DFT results

| formula | symmetry | theory | remark | result |
|---|---|---|---|---|
| SrCu6Si4 | P-6m2 | r2SCAN meta-GGA | - | volume-specific absorption cross-section σ_abs/V of a small sphere in H₂O (400–700 nm) 19 μm²/μm³; volume-specific absorption cross-section σ_abs/V of a small sphere in H₂O (700–1350 nm) 3.8 μm²/μm³ |
| Hf6C2N3 | P-31m | r2SCAN meta-GGA | - | unscreened Drude ħω_p 3.04 eV; lowest bare plasma energy over all polarisations 2.84 eV; lowest-energy plasmon 17.91 eV; percentage of solar radiation absorbed by an opaque slab 55 %; daylight transmission at 10 nm thickness 33 %; hyperbolic bandwidth 0.00 eV |
| Mg14HfBi | P-6m2 | r2SCAN meta-GGA | - | calculated band gap with SOC 0.00 eV |
| RbAgHgCl5 | C2/c | r2SCAN+rVV10 | - | nearest-neighbour Hg–Cl distance 2.32 Å; nearest-neighbour Ag–Cl distance 2.42 Å; nearest-neighbour Rb–Cl distance 3.28 Å |
| HfCuAl2 | Cmcm | r2SCAN meta-GGA | - | hafnium electric field gradient (Vzz) -6.38 ×10²¹ V/m²; electric field gradient asymmetry η at the hafnium nucleus 0.91; absolute value of the nuclear quadrupole coupling constant of hafnium 520 MHz; frequency of the uppermost Hf NQR line 102 MHz; copper electric field gradient (Vzz) 3.88 ×10²¹ V/m²; electric field gradient asymmetry η at the copper nucleus 0.81 |
| YOCl (yttrium oxide chloride) | R-3m | r2SCAN+rVV10 shifted to the HSE06 gap | - | long-wavelength index of refraction 1.84; optical dielectric constant 3.39; optical constant n at 589 nm 1.87; birefringence Δn at long wavelengths 0.022; Δn at 589 nm 0.024; Abbe value 49 |
| NaTl2MoCl6 | R-3m | r2SCAN+U+rVV10 | - | formation energy from the elements -1.42 eV per atom |
| Ti3IrAl2N | Fd-3m | r2SCAN meta-GGA | - | elastic stiffness C11 374 GPa; elastic stiffness C12 108 GPa; elastic stiffness C44 111 GPa |
| Y4RhSe3 | Cmmm | r2SCAN meta-GGA | - | rhodium electric field gradient (Vzz) -6.60 ×10²¹ V/m²; electric field gradient asymmetry η at the rhodium nucleus 0.06 |
| Cu2CdGeTe2S2 | C2 | r2SCAN meta-GGA | - | avg. Bader charge (Cu) 0.40 e; avg. Bader charge (Cd) 0.76 e; avg. Bader charge (Ge) 0.85 e; avg. Bader charge (Te) -0.37 e; avg. Bader charge (S) -0.84 e |
| ScZr2Ir3 | P4/mmm | r2SCAN meta-GGA | - | DOS(EF) (with SOC) 0.62 per eV per atom; cohesive energy per atom with spin-orbit coupling (SOC) 6.66 eV per atom |
| C20H15ClN2O | P-1 | r2SCAN+rVV10 | - | energy above the hull (EAH) 184 meV atom⁻¹; atomisation energy per atom 5.30 eV per atom; density 1.46 g cm⁻³ |
| BaSr3Nb4O12 | P4/mmm | r2SCAN meta-GGA | - | absorptive part of the interband relative permittivity at 3 eV 0.67; absorptive part of the interband relative permittivity at 5 eV 1.5 |
| Na2Co(CO3)2 | P-1 | r2SCAN+U | - | absolute value of the nuclear quadrupole coupling constant of cobalt 94.5 MHz; frequency of the uppermost Co NQR line 19.9 MHz; carbon electric field gradient (Vzz) 3.05 ×10²¹ V/m²; electric field gradient asymmetry η at the carbon nucleus 0.02 |
| Y5Rh4Au | P4/mmm | r2SCAN meta-GGA | - | ρλ along the worst axis 18.1 ×10⁻¹⁶ Ω m² |
| TlCu4F7 | Immm | HSE06 hybrid DFT | - | calculated electronic band gap 0.00 eV |
| HfTaAs | Pnma | r2SCAN meta-GGA | - | partial DOS of Hf 5d states at EF per eV and Hf atom 0.61; partial DOS of Ta 5d states at EF per eV and Ta atom 0.56; partial DOS of As 4s states at EF per eV and As atom 0.019; partial DOS of As 4p states at EF per eV and As atom 0.083 |
| cubic lanthanum aluminum oxide | - | r2SCAN meta-GGA | - | La 5d orbital occupancy per atom 1.1; band center ε_5d − E_VBM of occupied La states -2.64 eV; La 4f orbital occupancy per atom 0.2; band center ε_4f − E_VBM of occupied La states -1.63 eV; Al 3p orbital occupancy per atom 0.6; band center ε_3p − E_VBM of occupied Al states -3.98 eV |
| CsRbTiF6 | P312 | r2SCAN meta-GGA | - | nearest-neighbour Ti–F distance 1.88 Å; nearest-neighbour Rb–F distance 2.75 Å; nearest-neighbour Cs–F distance 3.05 Å |
| Y4PtAsSe2 | P2/m | r2SCAN meta-GGA | - | free-carrier plasma frequency 2.68 eV; √⟨v_F²⟩ 3.34 ×10⁵ m/s; figure of merit ρ0λ 24.4 ×10⁻¹⁶ Ω m²; minimum unscreened plasma frequency 2.26 eV; ħω_p (max) 2.92 eV; ρλ product along the best axis 20.6 ×10⁻¹⁶ Ω m² |
| LaAcI5 | P2_1/m | r2SCAN+rVV10 | - | lanthanum electric field gradient (Vzz) 5.50 ×10²¹ V/m²; electric field gradient asymmetry η at the lanthanum nucleus 0.07; absolute value of the nuclear quadrupole coupling constant of lanthanum 27.4 MHz; frequency of the uppermost La NQR line 5.87 MHz; actinium electric field gradient (Vzz) -7.92 ×10²¹ V/m²; electric field gradient asymmetry η at the actinium nucleus 0.20 |
| Bi25VO40 | C2 | r2SCAN meta-GGA | - | electron density-of-states effective mass 1.3 m₀; effective DOS Nc (T = 300 K) 3.7e+19 cm⁻³; energy of the next conduction band above the lowest one 0.01 eV; hole mass 21 m₀; hole DOS effective mass 9.7 m₀; effective density of states at the valence band edge at 300 K 7.5e+20 cm⁻³ |
| Ta3W2Cr | Cmmm | r2SCAN meta-GGA | metallic, and in good metals electrons carry most of the heat | B/G ratio 2.60; speed of longitudinal sound waves 4.38 km/s; shear wave velocity 2.21 km/s; average elastic wave velocity vm 2.47 km/s; Debye temperature TD 291 K; κL,min 0.76 W/mK |
| CaCu2(P2O7)2 | P-1 | r2SCAN shifted to the HSE06 gap | - | refractive index at 589 nm in a direction 30° from the a axis 1.90; real part of the refractive index for E ∥ b at 589 nm 2.50; refractive index (589 nm, 33° from c) 2.65 |
| Li2NpS3 | C2/m | r2SCAN meta-GGA | - | cell volume per atom 20.1 Å3/atom |
| Ti2RhGa2 | P4/mbm | r2SCAN meta-GGA | - | free-carrier plasma frequency 2.83 eV; √⟨v_F²⟩ 2.60 ×10⁵ m/s; figure of merit ρ0λ 17.1 ×10⁻¹⁶ Ω m²; minimum unscreened plasma frequency 2.29 eV; ħω_p (max) 3.68 eV; ρλ product along the best axis 11.7 ×10⁻¹⁶ Ω m² |
| ScFe4Ga8 | I4/mmm | r2SCAN meta-GGA | - | free-carrier plasma frequency 4.29 eV; √⟨v_F²⟩ 4.72 ×10⁵ m/s; figure of merit ρ0λ 14.2 ×10⁻¹⁶ Ω m²; minimum unscreened plasma frequency 3.47 eV; ħω_p (max) 4.65 eV; ρλ product along the best axis 12.0 ×10⁻¹⁶ Ω m² |
| CaMgSiO4 (calcium magnesium orthosilicate) | Pnma | r2SCAN meta-GGA | - | nearest-neighbour Si–O distance 1.62 Å; nearest-neighbour Mg–O distance 1.98 Å; nearest-neighbour Ca–O distance 2.27 Å |
| CaAu2Ga | R-3m | r2SCAN meta-GGA | - | volume-specific absorption cross-section σ_abs/V of a small sphere in H₂O (400–700 nm) 36 μm²/μm³; volume-specific absorption cross-section σ_abs/V of a small sphere in H₂O (700–1350 nm) 4.5 μm²/μm³ |
| La2Ga2Al | C2/m | r2SCAN meta-GGA | - | bulk modulus K 57 GPa |
| La4YTe5 | I4/m | r2SCAN+rVV10 | - | absorptive part of the interband relative permittivity at 0.5 eV 13; absorptive part of the interband relative permittivity at 0.75 eV 4.4; absorptive part of the interband relative permittivity at 1 eV 3.0; absorptive part of the interband relative permittivity at 1.25 eV 2.8; absorptive part of the interband relative permittivity at 1.5 eV 2.9; absorptive part of the interband relative permittivity at 2 eV 3.6 |
| Y5Co2Al | I4/mcm | r2SCAN meta-GGA | - | Fermi-level density of states 0.62 per eV per atom |